Computed values

We ran ωB97M-V/C-PCM//B3LYP-D4 on OH⁻-mediated Si–O bond scission in the SiO$_2$ model cluster Si(OH)$_3$-OSiH$_3$ in water (3 added explicit waters, c(etchant) = 1 mol/L, along the associative path) (remark: this method missed its lab check) and found that its Gibbs free energy barrier at 25 °C (largest rise from the reactants or any preceding minimum) is 52.2 kJ/mol and its per-bond log10 TST rate (rate in s⁻¹) for 1 M etchant at T = 25 °C is 3.7.
We ran r2SCAN-D4/SMD//B3LYP-D4 on aqueous H$_2$O$_2$ oxidation of the Ge–H bond in the SiGe model cluster Ge(SiH$_3$)F$_2$–H (extra explicit H2O: 3, etchant: 1 mol/L, reaction type: multistep oxidation) (remark: this method missed its lab check; ωB97M-V's barriers for Ge and SiGe are far above those from measured etch rates) and found that its Gibbs free energy barrier at 25 °C (largest rise from the reactants or any preceding minimum) is 82.1 kJ/mol and its per-bond log10 TST rate (rate in s⁻¹) for 1 M etchant at T = 25 °C is -1.6.
We ran ωB97M-V/C-PCM//B3LYP-D4 on the In(OH)$_2$(H$_2$O)-AsH$_2$ + H$_2$O$_2$ reaction in water (In–As bond oxidation, cluster model of InAs) (extra explicit H2O: 3, etchant: 1 mol/L, reaction type: multistep oxidation) (remark: this method missed its lab check; B3LYP-D4 and ωB97M-V disagree, so the saddle may be misplaced; probably too high, as this functional overestimates saddles with a long O-O bond; the metal has fewer neighbors than in many solids, so may react far more easily than its film; the metal may hold too few waters; ωB97M-V's barriers on metals are below measured ones) and found that its Gibbs free energy barrier at 25 °C (largest rise from the reactants or any preceding minimum) is 137.2 kJ/mol and its per-bond log10 TST rate (rate in s⁻¹) for 1 M etchant at T = 25 °C is -11.2.
We ran r2SCAN-D4/SMD//B3LYP-D4 on the attack of water on Si(OH)$_3$-OTi(OH)$_3$ (a cluster representing titanium silicate) that breaks the Si–O bond in aqueous solution (associative mechanism, in pure water, 3 extra water molecules treated explicitly) (remark: this method missed its lab check; the metal has fewer neighbors than in many solids, so may react far more easily than its film; the metal may hold too few waters; forms with a further bridge, which can be much lower, were left out) and found that its Gibbs free energy barrier at 25 °C (largest rise from the reactants or any preceding minimum) is 68.1 kJ/mol and its log10 of the pseudo-first-order Eyring rate constant per bond in s⁻¹ at 25 °C in pure water is 0.9.
We ran PBE0-D3(BJ)/SMD//B3LYP-D4 on the splitting of Ge(OH)$_3$-OH at its Ge-O bond by HCl with water as the solvent (explicit solvation by 3 extra waters, 1 molar etchant in preassociated form, associative channel, distinct from the lowest channel identified) (remark: this method missed its lab check) and found that its Gibbs free energy barrier at 25 °C (largest rise from the reactants or any preceding minimum) is 27.4 kJ/mol.
We ran LC-ωPBE-D3(BJ)/SMD//B3LYP-D4 on the aqueous cleavage of the Si-F bond of Si(SiH3)3-F (a cluster model of silicon after a halogen's etch) by water (helped by NH4⁺) (3 further explicit waters, etchant at 1 mol/L, direct path with no adduct) (remark: this method missed its lab check) and found that its Gibbs free energy barrier at 25 °C (largest rise from the reactants or any preceding minimum) is 76.0 kJ/mol and its per-bond log10 TST rate (rate in s⁻¹) for 1 M etchant at T = 25 °C is -0.5.
We ran LC-ωPBE-D3(BJ)/SMD//B3LYP-D4 on the aqueous Si(OH)F$_2$-OSiH$_3$ + HF reaction (Si–O cleavage, SiO$_2$ cluster model) (3 additional explicit H₂O, etchant at 1 mol L⁻¹, alternative pathway (associative) rather than the lowest found) (remark: this method missed its lab check) and found that its Gibbs free energy barrier at 25 °C (largest rise from the reactants or any preceding minimum) is 39.7 kJ/mol.
We ran LC-ωPBE-D3(BJ)/SMD//B3LYP-D4 on the aqueous cleavage of the In-O bond of In(OH)2(H2O)-OGa(OH)2(H2O) (a cluster model of an oxide of In, Ga, Zn or Sn, such as IGZO or ITO) by HF (3 additional explicit waters, etchant concentration 1 mol/L, via initial coordination of the entering group to the metal) (remark: this method missed its lab check; the metal has fewer neighbors than in many solids, so may react far more easily than its film; the metal may hold too few waters; ωB97M-V's barriers on metals are below measured ones; forms with a further bridge, which can be much lower, were left out) and found that its Gibbs free energy barrier at 25 °C (largest rise from the reactants or any preceding minimum) is 39.3 kJ/mol and its per-bond log10 TST rate (rate in s⁻¹) for 1 M etchant at T = 25 °C is 5.9.
When the aqueous cleavage of the Si-H bond of SiH3-H by water (3 further explicit waters, in pure water, direct path with no adduct) is calculated with ωB97M-V/SMD//B3LYP-D4 (remark: this method missed its lab check), the Gibbs free energy barrier at 25 °C (largest rise from the reactants or any preceding minimum) is 130.1 kJ/mol and the log10 of the pseudo-first-order Eyring rate constant per bond in s⁻¹ at 25 °C in pure water is -10.0.
When the aqueous cleavage of the Si-O bond of Si(OH)3-OCH3 (a cluster model of deposited SiO2) by water (associative mechanism, in pure water, 3 extra water molecules treated explicitly) is calculated with ωB97M-V/C-PCM//B3LYP-D4 (remark: this method missed its lab check), the Gibbs free energy barrier at 25 °C (largest rise from the reactants or any preceding minimum) is 97.8 kJ/mol and the log10 of the pseudo-first-order Eyring rate constant per bond in s⁻¹ at 25 °C in pure water is -4.3.
When the H$_3$PO$_4$-facilitated splitting of the Si–N linkage of Si(NH$_2$)$_2$F-NHSiH$_3$ (a molecular model of silicon nitride) by water in aqueous media (3 added explicit waters, c(etchant) = 1 mol/L, along the associative path) is calculated with LC-ωPBE-D3(BJ)/SMD//B3LYP-D4 (remark: this method missed its lab check; probably overstates the barrier, as another protonated group would leave first; ωB97M-V's Si-N barriers are far below those from measured etch rates), the Gibbs energy of activation at 25 °C taken as the largest increase from the reactants or any preceding minimum on or off the reaction path is 99.9 kJ/mol and the per-bond log10 TST rate (rate in s⁻¹) for 1 M etchant at T = 25 °C is -4.7.
We ran ωB97M-V/C-PCM//B3LYP-D4 on the SiH$_2$(OH)-SnH$_3$ + H$_2$O$_2$ reaction in water (Si–Sn bond oxidation, cluster model of SiGeSn) (extra explicit H2O: 3, etchant: 1 mol/L, reaction type: multistep oxidation) (remark: this method missed its lab check; a lower path may exist) and found that its Gibbs free energy barrier at 25 °C (largest rise from the reactants or any preceding minimum) is 83.4 kJ/mol and its per-bond log10 TST rate (rate in s⁻¹) for 1 M etchant at T = 25 °C is -1.8.
We ran ωB97M-V/SMD//B3LYP-D4 on the aqueous cleavage of the Si-N bond of Si(NH2)3-N(SiH3)2 (a cluster model of silicon nitride) by water (helped by ethylenediamine) (3 further explicit waters, etchant at 1 mol/L, associative path) (remark: this method missed its lab check; probably overstates the barrier, as another protonated group would leave first; ωB97M-V's Si-N barriers are far below those from measured etch rates) and found that its Gibbs energy of activation at 25 °C taken as the largest increase from the reactants or any preceding minimum on or off the reaction path is 88.8 kJ/mol, its per-bond log10 TST rate (rate in s⁻¹) for 1 M etchant at T = 25 °C is -2.8 and its log_10 of the per-bond second-order Eyring rate constant (M⁻¹ s⁻¹) at 25 °C in the dilute limit is -1.1.
We ran r2SCAN-D4/SMD//B3LYP-D4 on the aqueous cleavage of the Si-O bond of SiH2(OSiH3)-OSiH3 (a cluster model of hydrogen silsesquioxane) by acid hydrolysis with H3O⁺ (3 further explicit waters, etchant at 1 mol/L, associative path) (remark: this method missed its lab check; probably too high, as the hydronium must stay beside the bond) and found that its Gibbs free energy barrier at 25 °C (largest rise from the reactants or any preceding minimum) is 77.3 kJ/mol and its per-bond log10 TST rate (rate in s⁻¹) for 1 M etchant at T = 25 °C is -0.8.
We ran r2SCAN-D4/SMD//B3LYP-D4 on OH⁻-mediated In–Sb bond scission in the InSb model cluster InCl$_2$(H$_2$O)-SbH$_2$ in water (3 further explicit waters, etchant at 1 mol/L, an alternative to the lowest path found, hydrolysis) (remark: this method missed its lab check; the metal has fewer neighbors than in many solids, so may react far more easily than its film; the metal may hold too few waters; ωB97M-V's barriers on metals are below measured ones) and found that its Gibbs free energy barrier at 25 °C (largest rise from the reactants or any preceding minimum) is 132.7 kJ/mol.
When the aqueous cleavage of the Si-O bond of Si(OH)3-OB(OH)2 (a cluster model of borosilicate glass) by F⁻ (3 further explicit waters, etchant at 1 mol/L, associative path) is calculated with r2SCAN-D4/SMD//B3LYP-D4 (remark: this method missed its lab check), the Gibbs free energy barrier at 25 °C (largest rise from the reactants or any preceding minimum) is 39.0 kJ/mol and the per-bond log10 TST rate (rate in s⁻¹) for 1 M etchant at T = 25 °C is 6.0.
When the aqueous cleavage of the Si-O bond of SiF3-OSO2OH (a cluster model of SiO2 in sulfuric acid) by H3PO4 (3 further explicit waters, etchant at 1 mol/L, associative path) is calculated with r2SCAN-D4/SMD//B3LYP-D4 (remark: this method missed its lab check), the Gibbs free energy barrier at 25 °C (largest rise from the reactants or any preceding minimum) is 32.6 kJ/mol and the per-bond log10 TST rate (rate in s⁻¹) for 1 M etchant at T = 25 °C is 7.1.
When Si–O bond cleavage in Si(OH)$_3$-OTi(OH)$_3$ (titanium silicate cluster model) by HF with H$_3$O⁺ in aqueous solution (explicit solvation by 3 extra waters, 1 molar etchant in preassociated form, associative channel, distinct from the lowest channel identified) is calculated with LC-ωPBE-D3(BJ)/SMD//B3LYP-D4 (remark: this method missed its lab check; the metal has fewer neighbors than in many solids, so may react far more easily than its film; the metal may hold too few waters; forms with a further bridge, which can be much lower, were left out), the Gibbs free energy barrier at 25 °C (largest rise from the reactants or any preceding minimum) is 46.4 kJ/mol.
When the combined attack of HF(aq) and H$_3$O⁺(aq) that cleaves the Si–N bond in silicon nitride modeled as the cluster Si(NH$_2$)F$_2$-NHSiH$_3$ (explicit solvation by 3 extra waters, 1 molar etchant in preassociated form, associative channel, distinct from the lowest channel identified) is calculated with LC-ωPBE-D3(BJ)/SMD//B3LYP-D4 (remark: this method missed its lab check; ωB97M-V's Si-N barriers are far below those from measured etch rates), the Gibbs free energy barrier at 25 °C (largest rise from the reactants or any preceding minimum) is 53.7 kJ/mol.
When the aqueous cleavage of the Al-O bond of [Al(H2O)5-OH2]³⁺ by water (3 further explicit waters, in pure water, water exchange) is calculated with ωB97M-V/C-PCM//B3LYP-D4 (remark: this method missed its lab check; continuum solvation is poor at so high a charge; ωB97M-V's barriers on metals are below measured ones), the Gibbs free energy barrier at 25 °C (largest rise from the reactants or any preceding minimum) is 54.9 kJ/mol and the log10 of the pseudo-first-order Eyring rate constant per bond in s⁻¹ at 25 °C in pure water is 3.2.
When the aqueous Si(OH)$_3$-OSiH$_3$ + HF reaction (Si–O cleavage, SiO$_2$ cluster model) (no further explicit waters, etchant at 1 mol/L, associative path) is calculated with PBE0-D3(BJ)/SMD//B3LYP-D4 (remark: this method missed its lab check), the Gibbs free energy barrier at 25 °C (largest rise from the reactants or any preceding minimum) is 97.9 kJ/mol and the per-bond log10 TST rate (rate in s⁻¹) for 1 M etchant at T = 25 °C is -4.4.
We ran ωB97M-V/C-PCM//B3LYP-D4 on the aqueous cleavage of the Ge-O bond of GeF3-OSiH3 (a cluster model of SiGe's oxide) by water (3 further explicit waters, in pure water, an alternative to the lowest path found, associative path) (remark: this method missed its lab check; rough, as a constrained structure stands in for a saddle) and found that its Gibbs free energy barrier at 25 °C (largest rise from the reactants or any preceding minimum) is 53.5 kJ/mol.
When water-induced Si–Si backbond rupture in an aqueous medium at a Si(100) site modeled as SiH$_2$-Si on an edge of a Si10 cage with H termination (microsolvated by 3 additional waters, in pure water, associative channel, not the lowest located) is calculated with LC-ωPBE-D3(BJ)/SMD//B3LYP-D4 (remark: this method missed its lab check; rough, as a constrained structure stands in for a saddle), the Gibbs free energy barrier at 25 °C (largest rise from the reactants or any preceding minimum) is 149.2 kJ/mol.
When Si-H bond cleavage in Si(SiH$_3$)(SnH$_3$)(OH)-H (SiGeSn cluster model) by aqueous OH⁻ (3 additional explicit H₂O, etchant at 1 mol L⁻¹, alternative pathway (associative) rather than the lowest found) is calculated with r2SCAN-D4/SMD//B3LYP-D4 (remark: this method missed its lab check), the Gibbs free energy barrier at 25 °C (largest rise from the reactants or any preceding minimum) is 53.7 kJ/mol.